| crystal | symmetry | method | result |
|---|---|---|---|
| VAg3F8 | C222, no. 21 | r2SCAN meta-GGA | Bader volume averaged over Ag sites 21.3 Å3; Bader volume averaged over V sites 6.0 Å3; Bader volume averaged over F sites 15.2 Å3 |
| AuCsTe3 | C2/c, no. 15 | r2SCAN+rVV10 | Bader volume averaged over Cs sites 38.3 Å3; Bader volume averaged over Au sites 30.2 Å3; Bader volume averaged over Te sites 39.7 Å3 |
| Ni2In-type EuH2 | - | r2SCAN meta-GGA | Bader volume averaged over Eu sites 19.2 Å3; Bader volume averaged over H sites 9.2 Å3 |
| GaCuPdNi | F-43m, no. 216 | r2SCAN meta-GGA | Bader volume averaged over Ni sites 11.9 Å3; Bader volume averaged over Pd sites 15.8 Å3; Bader volume averaged over Cu sites 11.0 Å3; Bader volume averaged over Ga sites 11.6 Å3 |
| KTlS2H2 | I4/m, no. 87 | r2SCAN meta-GGA | Bader volume averaged over K sites 21.1 Å3; Bader volume averaged over Tl sites 31.5 Å3; Bader volume averaged over H sites 6.4 Å3; Bader volume averaged over S sites 30.9 Å3 |
| AgBiW2O8 | C2/m | r2SCAN meta-GGA | Bader volume averaged over Ag sites 19.5 Å3; Bader volume averaged over Bi sites 16.6 Å3; Bader volume averaged over W sites 9.0 Å3; Bader volume averaged over O sites 13.3 Å3 |
| BiCa2O4 | Pbam, no. 55 | r2SCAN meta-GGA | Bader volume averaged over Ca sites 12.1 Å3; Bader volume averaged over Bi sites 15.4 Å3; Bader volume averaged over O sites 15.1 Å3 |
| Mn6Ni16As7 | Fm-3m | r2SCAN meta-GGA | Bader volume averaged over Mn sites 12.2 Å3; Bader volume averaged over Ni sites 11.4 Å3; Bader volume averaged over As sites 14.6 Å3 |
| Pu3Rb4SbTe8 | R-3m, no. 166 | r2SCAN+rVV10 | Bader volume averaged over Rb sites 30.1 Å3; Bader volume averaged over Pu sites 23.7 Å3; Bader volume averaged over Sb sites 25.8 Å3; Bader volume averaged over Te sites 49.2 Å3 |
| Sb2AsP | Pm, no. 6 | r2SCAN+rVV10 | Bader volume averaged over Sb sites 25.1 Å3; Bader volume averaged over As sites 24.5 Å3; Bader volume averaged over P sites 24.0 Å3 |
| TiCrF6 | C2/m, no. 12 | r2SCAN+U | Bader volume averaged over Cr sites 7.5 Å3; Bader volume averaged over Ti sites 8.0 Å3; Bader volume averaged over F sites 14.7 Å3 |
| Al9La5 | R-3m, no. 166 | r2SCAN meta-GGA | Bader volume averaged over La sites 24.7 Å3; Bader volume averaged over Al sites 23.0 Å3 |
| IrPSe | Pbca, no. 61 | r2SCAN meta-GGA | Bader volume averaged over Ir sites 17.4 Å3; Bader volume averaged over P sites 14.3 Å3; Bader volume averaged over Se sites 18.9 Å3 |
| Rh2LaO5 | Pnma, no. 62 | r2SCAN meta-GGA | Bader volume averaged over La sites 16.8 Å3; Bader volume averaged over Rh sites 11.4 Å3; Bader volume averaged over O sites 10.9 Å3 |
| SrAg3Sn | Cm | r2SCAN meta-GGA | Bader volume averaged over Sr sites 20.9 Å3; Bader volume averaged over Ag sites 24.6 Å3; Bader volume averaged over Sn sites 28.5 Å3 |
| La4RuPd3 | Pmm2 | r2SCAN meta-GGA | Bader volume averaged over La sites 23.1 Å3; Bader volume averaged over Ru sites 25.9 Å3; Bader volume averaged over Pd sites 27.2 Å3 |